First-principles data

- As1 B2 Sb1 [#115], ε_[001] = -1.5%, uniaxial: PET-OMat-S (machine-learned potential) cell volume per atom 16 Å³/atom